Relaxed structures from a DFT study of the etch step (*Ge)GeF3 + H2O(g) → *GeH + GeF3(OH)(g) (H2O breaking the last Ge-Ge back bond; once the site has reacted with 2 F2) on Ge(110), with one F on each top Ge atom

They can include metastable forms, forms that only their symmetry keeps from distorting, and reference structures, such as a clean host or a free molecule. Many lattices were held, and may come from another functional. Learned potentials proposed many of the starting structures, and made any amorphous part.

A slab (16 F, 60 Ge and 12 H atoms), relaxed in r2SCAN+rVV10 with the first 24 atoms held:
88
Lattice="11.9997 0 0 0 11.3135 0 0 0 22.5" pbc="T T F"
H 2 0.518 6
H 6 0.518 6
H 10 0.518 6
H 0 3.724 6
H 4 3.724 6
H 8 3.724 6
H 2 6.175 6
H 6 6.175 6
H 10 6.175 6
H 0 9.381 6
H 4 9.381 6
H 8 9.381 6
Ge 2 1.414 7.253
Ge 6 1.414 7.253
Ge 10 1.414 7.253
Ge 0 2.828 7.253
Ge 4 2.828 7.253
Ge 8 2.828 7.253
Ge 2 7.071 7.253
Ge 6 7.071 7.253
Ge 10 7.071 7.253
Ge 0 8.485 7.253
Ge 4 8.485 7.253
Ge 8 8.485 7.253
Ge 2.007 0.01 9.242
Ge 9.988 0.017 9.244
Ge 4.012 4.239 9.239
Ge 11.995 4.221 9.236
Ge 1.991 5.627 9.201
Ge 6.013 5.648 9.235
Ge 10.009 5.649 9.244
Ge 4.005 9.914 9.223
Ge 8 9.909 9.236
Ge 11.99 9.929 9.218
Ge 6.001 0.021 9.274
Ge 8.004 4.229 9.251
Ge 1.952 7.096 11.129
Ge 2.022 1.423 11.247
Ge 11.997 2.803 11.231
Ge 6.018 7.079 11.214
Ge 10.03 7.057 11.249
Ge 3.984 8.435 11.156
Ge 8.034 8.463 11.202
Ge 11.986 8.531 11.204
Ge 5.993 1.43 11.31
Ge 9.991 1.404 11.268
Ge 8 2.838 11.28
Ge 4.001 2.865 11.268
Ge 1.901 5.713 13.106
Ge 11.984 4.217 13.211
Ge 7.952 4.295 13.244
Ge 3.946 4.431 13.155
Ge 3.965 9.752 13.18
Ge 8.059 9.794 13.241
Ge 0.038 9.934 13.215
Ge 5.99 11.102 13.16
Ge 2.069 11.302 13.236
Ge 10.01 5.649 13.268
Ge 5.993 5.763 13.27
Ge 9.996 11.305 13.276
F 5.613 2.425 14.719
Ge 1.965 7.032 15.129
Ge 2.105 1.432 15.235
Ge 0.086 2.789 15.201
Ge 3.949 3.062 15.157
Ge 3.936 8.395 15.233
Ge 0.047 8.509 15.189
Ge 10.07 1.4 15.299
Ge 10.111 7.088 15.273
Ge 6.027 7.151 15.333
Ge 8.107 8.416 15.29
Ge 8.409 3.198 15.4
Ge 5.952 0.288 15.538
F 9.581 4.426 15.895
F 7.463 0.834 16.181
F 5.978 9.963 16.177
F 2.015 5.813 16.379
F 3.459 9.513 16.485
F 0.108 9.602 16.537
F 4.739 0.939 16.583
F 7.248 3.443 16.641
F 0.197 3.779 16.624
F 4.273 3.886 16.62
F 8.47 9.48 16.617
F 10.184 0.403 16.704
F 2.006 0.521 16.699
F 6.079 6.035 16.662
F 10.377 6.519 16.895

A slab (16 F, 60 Ge and 12 H atoms), relaxed in r2SCAN+rVV10 with the first 24 atoms held:
88
Lattice="11.9997 0 0 0 11.3135 0 0 0 27.5" pbc="T T F"
H 2 0.518 6
H 6 0.518 6
H 10 0.518 6
H 0 3.724 6
H 4 3.724 6
H 8 3.724 6
H 2 6.175 6
H 6 6.175 6
H 10 6.175 6
H 0 9.381 6
H 4 9.381 6
H 8 9.381 6
Ge 2 1.414 7.253
Ge 6 1.414 7.253
Ge 10 1.414 7.253
Ge 0 2.828 7.253
Ge 4 2.828 7.253
Ge 8 2.828 7.253
Ge 2 7.071 7.253
Ge 6 7.071 7.253
Ge 10 7.071 7.253
Ge 0 8.485 7.253
Ge 4 8.485 7.253
Ge 8 8.485 7.253
Ge 2.004 0.006 9.239
Ge 9.986 0.016 9.243
Ge 4.011 4.241 9.236
Ge 11.992 4.222 9.235
Ge 1.989 5.629 9.204
Ge 6.013 5.649 9.237
Ge 10.005 5.649 9.246
Ge 4.004 9.912 9.223
Ge 8.001 9.906 9.237
Ge 11.987 9.926 9.218
Ge 6.002 0.017 9.27
Ge 8.002 4.226 9.255
Ge 1.953 7.095 11.132
Ge 2.021 1.418 11.242
Ge 11.997 2.802 11.231
Ge 6.022 7.076 11.219
Ge 3.987 8.431 11.153
Ge 8.036 8.463 11.208
Ge 11.987 8.527 11.202
Ge 5.993 1.427 11.304
Ge 9.99 1.402 11.266
Ge 7.999 2.834 11.285
Ge 3.999 2.86 11.258
Ge 10.029 7.053 11.252
Ge 3.952 4.425 13.149
Ge 1.906 5.706 13.105
Ge 11.987 4.212 13.215
Ge 3.973 9.748 13.178
Ge 8.062 9.797 13.246
Ge 0.043 9.931 13.211
Ge 5.993 11.102 13.156
Ge 2.075 11.298 13.23
Ge 7.952 4.29 13.252
Ge 10.011 5.644 13.272
Ge 5.995 5.759 13.276
Ge 10.002 11.303 13.275
F 5.619 2.425 14.722
Ge 3.947 3.053 15.149
Ge 1.964 7.029 15.125
Ge 2.107 1.423 15.228
Ge 0.091 2.784 15.206
Ge 3.937 8.392 15.232
Ge 0.049 8.507 15.183
Ge 10.074 1.396 15.297
Ge 6.027 7.148 15.339
Ge 10.11 7.09 15.271
Ge 8.105 8.418 15.296
Ge 8.412 3.193 15.41
Ge 5.953 0.289 15.527
F 9.579 4.424 15.906
F 7.467 0.827 16.172
F 5.978 9.962 16.162
F 2.01 5.813 16.376
F 3.462 9.508 16.487
F 0.116 9.598 16.532
F 4.741 0.935 16.577
F 0.2 3.762 16.637
F 4.263 3.877 16.615
F 8.468 9.466 16.636
F 10.183 0.39 16.697
F 2.006 0.511 16.692
F 7.25 3.429 16.651
F 6.08 6.028 16.664
F 10.382 6.526 16.894

A slab (16 F, 60 Ge, 14 H and 1 O atoms), relaxed in r2SCAN+rVV10 with the first 24 atoms held:
91
Lattice="11.9997 0 0 0 11.3135 0 0 0 27.5" pbc="T T F"
H 2 0.518 6
H 6 0.518 6
H 10 0.518 6
H 0 3.724 6
H 4 3.724 6
H 8 3.724 6
H 2 6.175 6
H 6 6.175 6
H 10 6.175 6
H 0 9.381 6
H 4 9.381 6
H 8 9.381 6
Ge 2 1.414 7.253
Ge 6 1.414 7.253
Ge 10 1.414 7.253
Ge 0 2.828 7.253
Ge 4 2.828 7.253
Ge 8 2.828 7.253
Ge 2 7.071 7.253
Ge 6 7.071 7.253
Ge 10 7.071 7.253
Ge 0 8.485 7.253
Ge 4 8.485 7.253
Ge 8 8.485 7.253
Ge 2.004 0 9.237
Ge 9.979 0.013 9.24
Ge 0.003 4.231 9.231
Ge 4.013 4.234 9.233
Ge 2.004 5.639 9.209
Ge 10.004 5.639 9.233
Ge 6.006 5.654 9.239
Ge 4.011 9.915 9.231
Ge 7.991 9.903 9.248
Ge 11.979 9.932 9.211
Ge 5.999 0.027 9.283
Ge 7.997 4.225 9.251
Ge 1.974 7.146 11.113
Ge 2.024 1.414 11.237
Ge 0.004 2.801 11.217
Ge 4.004 2.852 11.25
Ge 6.013 7.095 11.215
Ge 10.01 7.051 11.225
Ge 4.006 8.497 11.215
Ge 8.032 8.473 11.239
Ge 11.979 8.52 11.183
Ge 10.003 1.394 11.269
Ge 7.989 2.802 11.256
Ge 5.991 1.39 11.353
Ge 3.853 4.451 13.104
Ge 1.856 5.784 13.083
Ge 11.984 4.238 13.182
Ge 7.891 4.284 13.197
Ge 9.968 5.621 13.227
Ge 5.926 5.735 13.239
Ge 0.073 9.9 13.198
Ge 2.081 11.293 13.229
Ge 4.047 9.834 13.262
Ge 8.061 9.802 13.292
Ge 6.059 11.223 13.348
Ge 10.043 11.262 13.265
F 5.5 2.478 14.323
Ge 3.942 3.03 15.053
Ge 1.977 7.044 15.145
Ge 2.125 1.417 15.224
Ge 10.173 1.424 15.243
Ge 0.149 2.827 15.171
Ge 10.09 7.036 15.226
Ge 0.022 8.476 15.173
Ge 8.346 3.066 15.276
Ge 5.998 7.061 15.315
Ge 8.064 8.338 15.329
Ge 3.96 8.401 15.276
F 8.123 0.081 15.556
Ge 6.313 0.321 15.795
F 5.973 9.879 16.007
F 7.037 2.237 16.265
F 2.044 5.764 16.34
F 4.793 0.961 16.418
F 8.567 4.34 16.424
F 4.459 3.777 16.511
F 11.943 9.604 16.503
F 0.075 3.81 16.607
F 6.053 5.942 16.648
F 2.027 0.478 16.675
F 10.435 6.139 16.678
F 3.534 9.361 16.668
F 10.271 0.691 16.825
F 8.29 9.132 16.906
O 6.886 0.081 17.724
H 7.446 10.586 17.687
H 7.455 0.801 18.033

A slab (16 F, 60 Ge, 14 H and 1 O atoms), relaxed in r2SCAN+rVV10 with the first 24 atoms held:
91
Lattice="11.9997 0 0 0 11.3135 0 0 0 27.5" pbc="T T F"
H 2 0.518 6
H 6 0.518 6
H 10 0.518 6
H 0 3.724 6
H 4 3.724 6
H 8 3.724 6
H 2 6.175 6
H 6 6.175 6
H 10 6.175 6
H 0 9.381 6
H 4 9.381 6
H 8 9.381 6
Ge 2 1.414 7.253
Ge 6 1.414 7.253
Ge 10 1.414 7.253
Ge 0 2.828 7.253
Ge 4 2.828 7.253
Ge 8 2.828 7.253
Ge 2 7.071 7.253
Ge 6 7.071 7.253
Ge 10 7.071 7.253
Ge 0 8.485 7.253
Ge 4 8.485 7.253
Ge 8 8.485 7.253
Ge 2.005 0.002 9.241
Ge 6.007 0.007 9.233
Ge 11.988 4.243 9.249
Ge 3.997 4.256 9.218
Ge 1.99 5.646 9.231
Ge 6.014 5.642 9.217
Ge -0.001 9.909 9.221
Ge 4.009 9.902 9.233
Ge 8.003 9.904 9.24
Ge 9.998 0.013 9.254
Ge 8.004 4.225 9.259
Ge 9.984 5.669 9.267
Ge 2.025 1.426 11.241
Ge 4.041 2.809 11.169
Ge 2.004 7.055 11.224
Ge 6.024 7.096 11.169
Ge 0.004 8.466 11.186
Ge 4.002 8.463 11.214
Ge 5.975 1.312 11.287
Ge 9.998 1.433 11.267
Ge 0.01 2.831 11.26
Ge 7.955 2.785 11.256
Ge 9.982 7.09 11.285
Ge 7.988 8.556 11.29
Ge 4.043 4.282 13.117
Ge 0.004 9.925 13.123
Ge 7.972 4.286 13.217
Ge 6.005 5.718 13.178
Ge 4.127 9.859 13.199
Ge 7.766 10.091 13.238
Ge 2.082 11.213 13.168
Ge 9.952 11.251 13.217
Ge 0.026 4.23 13.286
Ge 2.008 5.668 13.26
Ge 10.017 5.691 13.335
Ge 5.816 0.329 13.547
Ge 0.007 8.571 15.113
Ge 7.925 8.553 15.142
Ge 2.236 1.239 15.213
Ge 10.287 1.336 15.199
Ge 0.292 2.728 15.247
Ge 3.944 2.98 15.183
Ge 6.012 7.057 15.202
Ge 4 8.412 15.219
Ge 8.679 3.144 15.302
Ge 1.95 7.127 15.251
Ge 9.983 7.265 15.283
F 7.373 1.072 15.684
F 5.61 2.834 16.007
F 9.665 4.445 15.95
F 3.416 4.169 16.335
F 0.011 9.772 16.394
F 6.194 5.835 16.452
F 4.074 9.409 16.647
F 2.212 0.282 16.657
F 0.283 3.649 16.721
F 1.705 6.211 16.708
F 7.8 9.512 16.66
F 10 0.498 16.755
F 10.015 6.727 16.939
F 5.262 0.446 17.016
F 7.881 2.983 17.006
Ge 6.54 1.579 17.198
H 8.683 0.541 17.776
H 7.571 10.793 17.764
O 7.758 0.391 18.104
F 6.032 2.417 18.59

A slab (16 F, 60 Ge, 14 H and 1 O atoms), relaxed in r2SCAN+rVV10 with the first 24 atoms held:
91
Lattice="11.9997 0 0 0 11.3135 0 0 0 27.5" pbc="T T F"
H 2 0.518 6
H 6 0.518 6
H 10 0.518 6
H 0 3.724 6
H 4 3.724 6
H 8 3.724 6
H 2 6.175 6
H 6 6.175 6
H 10 6.175 6
H 0 9.381 6
H 4 9.381 6
H 8 9.381 6
Ge 2 1.414 7.253
Ge 6 1.414 7.253
Ge 10 1.414 7.253
Ge 0 2.828 7.253
Ge 4 2.828 7.253
Ge 8 2.828 7.253
Ge 2 7.071 7.253
Ge 6 7.071 7.253
Ge 10 7.071 7.253
Ge 0 8.485 7.253
Ge 4 8.485 7.253
Ge 8 8.485 7.253
Ge 2.004 0.015 9.243
Ge 5.993 0.011 9.248
Ge 10 0.002 9.242
Ge 0.009 4.238 9.246
Ge 7.998 4.249 9.218
Ge 5.986 5.64 9.213
Ge 10.009 5.643 9.228
Ge 0.007 9.911 9.221
Ge 3.996 9.906 9.234
Ge 7.994 9.905 9.235
Ge 3.997 4.224 9.262
Ge 2.007 5.663 9.267
Ge 2.006 1.434 11.247
Ge 9.982 1.425 11.242
Ge 7.969 2.805 11.175
Ge 5.97 7.091 11.163
Ge 10.018 7.068 11.209
Ge 8.003 8.444 11.201
Ge 0.005 8.49 11.199
Ge 6.019 1.327 11.311
Ge -0.001 2.838 11.264
Ge 4.037 2.797 11.27
Ge 2.004 7.072 11.291
Ge 3.988 8.523 11.25
Ge 7.993 4.322 13.079
Ge 11.981 9.957 13.143
Ge 5.996 5.705 13.161
Ge 10.021 5.683 13.228
Ge 7.873 9.836 13.187
Ge 4.142 9.997 13.209
Ge 9.894 11.241 13.188
Ge 2.038 11.286 13.205
Ge 0.002 4.238 13.292
Ge 4.029 4.274 13.251
Ge 2 5.708 13.37
Ge 6.084 0.189 13.494
Ge 11.96 8.591 15.128
Ge 1.803 1.309 15.242
Ge 9.805 1.33 15.201
Ge 11.809 2.728 15.246
Ge 8.102 3.088 15.155
Ge 5.937 7.033 15.187
Ge 10.046 7.119 15.227
Ge 7.967 8.362 15.201
Ge 4.049 8.556 15.191
Ge 1.982 7.281 15.344
Ge 3.423 3.13 15.388
F 6.376 2.707 15.617
H 6.662 0.228 15.702
F 4.581 0.999 15.954
F 2.427 4.433 16.005
F 8.408 4.272 16.375
F 5.768 5.8 16.426
F 11.795 9.738 16.438
F 1.919 0.257 16.619
F 9.71 0.344 16.635
F 4.36 9.583 16.58
O 6.897 0.423 16.655
F 11.75 3.693 16.69
F 10.281 6.183 16.671
F 7.866 9.387 16.671
F 4.362 3.114 17.047
F 1.865 6.678 16.969
H 7.21 10.887 17.051
Ge 5.554 1.63 17.299
F 6.677 2.591 18.148
F 4.792 0.786 18.561

A slab (16 F, 60 Ge, 14 H and 1 O atoms), relaxed in r2SCAN+rVV10 with the first 24 atoms held:
91
Lattice="11.9997 0 0 0 11.3135 0 0 0 27.5" pbc="T T F"
H 2 0.518 6
H 6 0.518 6
H 10 0.518 6
H 0 3.724 6
H 4 3.724 6
H 8 3.724 6
H 2 6.175 6
H 6 6.175 6
H 10 6.175 6
H 0 9.381 6
H 4 9.381 6
H 8 9.381 6
Ge 2 1.414 7.253
Ge 6 1.414 7.253
Ge 10 1.414 7.253
Ge 0 2.828 7.253
Ge 4 2.828 7.253
Ge 8 2.828 7.253
Ge 2 7.071 7.253
Ge 6 7.071 7.253
Ge 10 7.071 7.253
Ge 0 8.485 7.253
Ge 4 8.485 7.253
Ge 8 8.485 7.253
Ge 2.006 0.005 9.234
Ge 10.004 0.001 9.24
Ge -0.001 4.236 9.247
Ge 8.002 4.247 9.228
Ge 5.998 5.646 9.223
Ge 10.005 5.655 9.231
Ge 0.006 9.907 9.23
Ge 3.997 9.9 9.229
Ge 8.004 9.897 9.248
Ge 6 11.31 9.229
Ge 3.996 4.24 9.255
Ge 1.993 5.657 9.253
Ge 2.012 1.429 11.222
Ge 6.009 1.396 11.222
Ge 10.001 1.417 11.239
Ge 8.002 2.819 11.207
Ge 5.992 7.072 11.198
Ge 10.018 7.075 11.219
Ge 0.004 8.502 11.225
Ge 3.979 8.462 11.205
Ge 8.001 8.47 11.25
Ge 0.012 2.833 11.26
Ge 4.016 2.832 11.272
Ge 1.982 7.051 11.273
Ge 2.018 0.01 13.2
Ge 8.029 4.279 13.156
Ge 10.064 5.62 13.183
Ge 6.031 5.668 13.191
Ge 4 9.886 13.176
Ge 11.985 9.957 13.198
Ge 5.987 11.264 13.175
Ge 9.936 11.306 13.234
Ge 0.047 4.197 13.304
Ge 4.043 4.262 13.28
Ge 2.02 5.688 13.339
Ge 7.974 9.85 13.28
H 5.899 0.839 14.407
Ge 8.048 3.022 15.244
Ge 10.113 7.038 15.159
Ge 6.01 7.053 15.193
Ge 8.069 8.32 15.235
Ge -0.001 8.548 15.177
Ge 4.079 8.512 15.192
Ge 1.956 1.285 15.29
Ge 9.865 1.369 15.262
Ge 11.919 2.702 15.295
Ge 2.023 7.232 15.324
F 6.358 2.605 15.506
Ge 3.535 3.176 15.471
F 2.133 4.267 15.702
F 1.924 0.03 16.491
O 7.154 0.206 16.508
F 8.286 4.175 16.505
F 5.89 5.946 16.53
F 4.361 9.599 16.537
F 9.899 0.296 16.636
F 10.279 6.056 16.582
F 11.784 9.566 16.572
F 4.503 0.973 16.844
F 11.746 3.623 16.756
F 8.204 9.174 16.785
H 7.686 10.76 16.826
F 4.366 3.648 16.891
F 1.979 6.528 16.909
Ge 5.975 0.692 17.679
F 6.422 2.137 18.445
F 5.699 10.841 18.882

A slab (16 F, 60 Ge, 14 H and 1 O atoms), relaxed in r2SCAN+rVV10 with the first 24 atoms held:
91
Lattice="11.9997 0 0 0 11.3135 0 0 0 27.5" pbc="T T F"
H 2 0.518 6
H 6 0.518 6
H 10 0.518 6
H 0 3.724 6
H 4 3.724 6
H 8 3.724 6
H 2 6.175 6
H 6 6.175 6
H 10 6.175 6
H 0 9.381 6
H 4 9.381 6
H 8 9.381 6
Ge 2 1.414 7.253
Ge 6 1.414 7.253
Ge 10 1.414 7.253
Ge 0 2.828 7.253
Ge 4 2.828 7.253
Ge 8 2.828 7.253
Ge 2 7.071 7.253
Ge 6 7.071 7.253
Ge 10 7.071 7.253
Ge 0 8.485 7.253
Ge 4 8.485 7.253
Ge 8 8.485 7.253
Ge 2.005 0.005 9.24
Ge 9.982 0.012 9.234
Ge -0.001 4.23 9.232
Ge 4.017 4.229 9.244
Ge 2.002 5.633 9.204
Ge 6.007 5.65 9.231
Ge 10.004 5.647 9.244
Ge 4.006 9.91 9.237
Ge 7.994 9.909 9.236
Ge 11.986 9.931 9.209
Ge 5.997 0.021 9.288
Ge 7.998 4.228 9.252
Ge 1.971 7.125 11.112
Ge 2.015 1.41 11.247
Ge 9.989 1.405 11.243
Ge 11.997 2.8 11.217
Ge 6.002 7.094 11.198
Ge 10.02 7.066 11.239
Ge 3.992 8.484 11.219
Ge 8.024 8.469 11.21
Ge 11.987 8.529 11.186
Ge 4.007 2.832 11.263
Ge 7.986 2.817 11.267
Ge 5.997 1.386 11.366
Ge 3.917 4.412 13.131
Ge 1.89 5.717 13.055
Ge 11.975 4.227 13.182
Ge 7.928 4.302 13.207
Ge 9.996 5.645 13.247
Ge 5.966 5.746 13.221
Ge 8.061 9.816 13.244
Ge 0.047 9.944 13.181
Ge 10.009 11.297 13.239
Ge 2.06 0.009 13.26
Ge 3.993 9.785 13.293
Ge 6.036 11.154 13.328
F 5.477 2.387 14.845
Ge 1.965 6.991 15.094
Ge 0.074 8.505 15.132
Ge 10.118 1.442 15.2
Ge 0.101 2.838 15.184
Ge 3.85 3.136 15.193
Ge 8.117 8.361 15.229
Ge 2.083 1.428 15.307
Ge 8.405 3.193 15.34
Ge 6.057 7.067 15.3
Ge 10.146 7.077 15.251
Ge 3.956 8.31 15.333
F 3.923 0.043 15.524
Ge 5.731 0.267 15.746
F 9.338 4.523 15.994
F 1.87 5.727 16.302
F 5.904 9.884 16.257
O 7.631 0.455 16.443
F 6.31 5.853 16.527
F 0.112 9.58 16.499
F 10.248 0.459 16.641
F 11.971 3.811 16.62
F 4.212 4.054 16.596
F 7.298 3.028 16.666
F 8.46 9.388 16.66
H 8.016 10.887 16.707
F 1.774 0.641 16.817
F 3.509 9.054 16.84
F 10.446 6.522 16.872
H 7.588 1.05 17.212
F 5.348 1.179 17.168

A slab (16 F, 60 Ge, 14 H and 1 O atoms), relaxed in r2SCAN+rVV10 with the first 24 atoms held:
91
Lattice="11.9997 0 0 0 11.3135 0 0 0 27.5" pbc="T T F"
H 2 0.518 6
H 6 0.518 6
H 10 0.518 6
H 0 3.724 6
H 4 3.724 6
H 8 3.724 6
H 2 6.175 6
H 6 6.175 6
H 10 6.175 6
H 0 9.381 6
H 4 9.381 6
H 8 9.381 6
Ge 2 1.414 7.253
Ge 6 1.414 7.253
Ge 10 1.414 7.253
Ge 0 2.828 7.253
Ge 4 2.828 7.253
Ge 8 2.828 7.253
Ge 2 7.071 7.253
Ge 6 7.071 7.253
Ge 10 7.071 7.253
Ge 0 8.485 7.253
Ge 4 8.485 7.253
Ge 8 8.485 7.253
Ge 2.005 0.005 9.24
Ge 9.981 0.012 9.23
Ge 0 4.23 9.236
Ge 4.016 4.226 9.238
Ge 2.004 5.632 9.204
Ge 6.005 5.648 9.229
Ge 10.001 5.646 9.245
Ge 4.004 9.91 9.242
Ge 7.992 9.912 9.232
Ge 11.986 9.934 9.204
Ge 5.995 0.023 9.299
Ge 7.994 4.225 9.252
Ge 1.974 7.12 11.116
Ge 9.991 1.409 11.236
Ge 0.002 2.797 11.224
Ge 5.999 7.096 11.191
Ge 10.02 7.071 11.238
Ge 3.995 8.487 11.228
Ge 8.018 8.472 11.202
Ge 11.993 8.521 11.17
Ge 2.021 1.405 11.252
Ge 4.005 2.834 11.255
Ge 7.981 2.817 11.269
Ge 5.992 1.386 11.391
Ge 3.894 4.413 13.114
Ge 1.867 5.714 13.062
Ge 11.961 4.212 13.203
Ge 7.911 4.332 13.186
Ge 9.994 5.653 13.248
Ge 5.939 5.757 13.215
Ge 8.06 9.823 13.233
Ge 0.066 9.925 13.162
Ge 10.027 11.27 13.205
Ge 4.006 9.763 13.327
Ge 2.076 11.308 13.262
Ge 6.04 11.166 13.391
F 5.591 2.504 14.685
Ge 10.13 1.421 15.149
Ge 1.947 6.98 15.109
Ge 0.067 8.51 15.126
Ge 0.143 2.806 15.212
Ge 3.943 3.109 15.153
Ge 10.133 7.087 15.25
Ge 8.116 8.386 15.214
Ge 2.157 1.406 15.316
Ge 8.423 3.188 15.279
Ge 6.07 7.065 15.303
Ge 3.949 8.276 15.374
F 3.906 11.243 15.538
Ge 5.714 0.235 15.853
F 9.404 4.468 15.961
F 1.798 5.722 16.316
F 5.841 9.855 16.355
F 4.261 4.124 16.502
F 6.406 5.842 16.503
F 0.084 9.641 16.453
F 10.011 0.465 16.621
F 8.46 9.459 16.592
F 7.387 2.98 16.676
F 11.98 3.739 16.668
F 1.824 0.664 16.845
O 7.334 0.427 16.947
F 10.407 6.517 16.87
F 3.472 8.986 16.889
H 8.068 11.088 16.932
F 5.107 1.431 16.973
H 7.578 1.34 17.192

A slab (16 F, 60 Ge, 14 H and 1 O atoms), relaxed in r2SCAN+rVV10 with the first 24 atoms held:
91
Lattice="11.9997 0 0 0 11.3135 0 0 0 27.5" pbc="T T F"
H 2 0.518 6
H 6 0.518 6
H 10 0.518 6
H 0 3.724 6
H 4 3.724 6
H 8 3.724 6
H 2 6.175 6
H 6 6.175 6
H 10 6.175 6
H 0 9.381 6
H 4 9.381 6
H 8 9.381 6
Ge 2 1.414 7.253
Ge 6 1.414 7.253
Ge 10 1.414 7.253
Ge 0 2.828 7.253
Ge 4 2.828 7.253
Ge 8 2.828 7.253
Ge 2 7.071 7.253
Ge 6 7.071 7.253
Ge 10 7.071 7.253
Ge 0 8.485 7.253
Ge 4 8.485 7.253
Ge 8 8.485 7.253
Ge 9.984 0.011 9.24
Ge 0.005 4.217 9.234
Ge 2 5.634 9.209
Ge 5.989 5.641 9.24
Ge 10.007 5.622 9.202
Ge -0.001 9.944 9.216
Ge 4.011 9.917 9.237
Ge 7.988 9.915 9.221
Ge 2.015 0.017 9.256
Ge 6.004 0.034 9.283
Ge 4.001 4.21 9.251
Ge 7.991 4.222 9.26
Ge 1.959 7.128 11.124
Ge 10.033 7.101 11.118
Ge 0.005 2.772 11.214
Ge 5.984 7.075 11.223
Ge 8.008 8.442 11.156
Ge 3.982 8.489 11.22
Ge 11.985 8.549 11.2
Ge 2.018 1.382 11.303
Ge 9.989 1.382 11.274
Ge 4.005 2.834 11.286
Ge 8.004 2.83 11.297
Ge 6.008 1.403 11.354
Ge 11.994 4.238 13.149
Ge 1.926 5.722 13.073
Ge 10.065 5.716 13.087
Ge 3.951 4.416 13.158
Ge 8.037 4.404 13.194
Ge 8.033 9.737 13.195
Ge 5.993 5.759 13.286
Ge 0 9.835 13.301
Ge 3.973 9.815 13.275
Ge 6.044 11.129 13.271
Ge 9.969 11.237 13.267
Ge 1.992 11.273 13.337
F 4.39 1.656 13.934
F 6.49 2.425 14.916
Ge 11.847 2.837 15.143
Ge 3.671 2.931 15.061
Ge 1.99 6.959 15.14
Ge 9.894 1.41 15.237
Ge 10.017 6.975 15.151
Ge 8.073 8.383 15.244
Ge 1.785 1.424 15.329
Ge 8.125 3.09 15.253
Ge 0.004 8.347 15.292
Ge 3.926 8.388 15.284
Ge 5.999 7.113 15.368
Ge 6.067 0.257 15.684
F 5.975 9.869 16.159
F 4.577 0.855 16.345
F 2.126 5.639 16.296
F 9.913 5.704 16.349
F 4.612 3.491 16.393
F 8.54 9.52 16.483
F 11.889 3.853 16.561
F 3.455 9.399 16.64
F 10.165 0.501 16.686
F 7.357 0.813 16.684
F 6 5.977 16.68
F 0.037 9.42 16.659
F 1.743 0.541 16.817
F 7.856 3.845 16.764
H 4.516 10.429 18.278
O 5.325 10.796 18.656
H 5.019 0.211 19.204

A slab (13 F, 59 Ge and 13 H atoms), relaxed in r2SCAN+rVV10 with the first 24 atoms held:
85
Lattice="11.9997 0 0 0 11.3135 0 0 0 27.5" pbc="T T F"
H 2 0.518 6
H 6 0.518 6
H 10 0.518 6
H 0 3.724 6
H 4 3.724 6
H 8 3.724 6
H 2 6.175 6
H 6 6.175 6
H 10 6.175 6
H 0 9.381 6
H 4 9.381 6
H 8 9.381 6
Ge 2 1.414 7.253
Ge 6 1.414 7.253
Ge 10 1.414 7.253
Ge 0 2.828 7.253
Ge 4 2.828 7.253
Ge 8 2.828 7.253
Ge 2 7.071 7.253
Ge 6 7.071 7.253
Ge 10 7.071 7.253
Ge 0 8.485 7.253
Ge 4 8.485 7.253
Ge 8 8.485 7.253
Ge 1.994 0.006 9.242
Ge 6 0.008 9.246
Ge 9.997 0.013 9.238
Ge 0.002 4.233 9.245
Ge 3.999 4.244 9.228
Ge 6.003 5.642 9.219
Ge 1.995 5.651 9.233
Ge 3.997 9.906 9.236
Ge 8.004 9.906 9.227
Ge 11.991 9.909 9.227
Ge 8.006 4.238 9.254
Ge 10.01 5.651 9.251
Ge 2.004 1.425 11.241
Ge 9.998 1.437 11.233
Ge 4 2.834 11.221
Ge 1.978 7.077 11.216
Ge 6.006 7.078 11.182
Ge 8.033 8.444 11.18
Ge 3.994 8.467 11.213
Ge 11.991 8.495 11.211
Ge 5.996 1.403 11.259
Ge -0.001 2.849 11.272
Ge 7.988 2.834 11.274
Ge 10.02 7.032 11.277
Ge 3.953 4.329 13.152
Ge 1.939 5.697 13.235
Ge 5.963 5.702 13.188
Ge 4.035 9.827 13.232
Ge 8.025 9.842 13.153
Ge 0.033 9.946 13.176
Ge 6.036 11.214 13.18
Ge 2.074 11.298 13.22
Ge 9.991 11.298 13.192
Ge 11.961 4.23 13.313
Ge 7.929 4.269 13.277
Ge 9.966 5.682 13.36
H 6.113 0.676 14.489
Ge 2.073 1.379 15.238
Ge 3.884 3.039 15.207
Ge 1.962 7.133 15.234
Ge 6.03 7.069 15.2
Ge 7.973 8.516 15.201
Ge 0.024 8.581 15.179
Ge 9.978 1.293 15.261
Ge 0.014 2.709 15.276
Ge 10.025 7.228 15.339
Ge 4.021 8.425 15.265
F 5.518 2.425 15.376
Ge 8.339 3.123 15.449
F 9.621 4.285 15.851
F 3.78 4.136 16.532
F 6.199 5.888 16.475
F 0.138 9.701 16.51
F 7.723 9.689 16.471
F 9.966 0.142 16.56
F 2.188 0.358 16.637
F 1.812 6.097 16.621
F 4.104 9.554 16.589
F 0.182 3.679 16.707
F 7.429 3.238 16.895
F 10.156 6.537 16.924
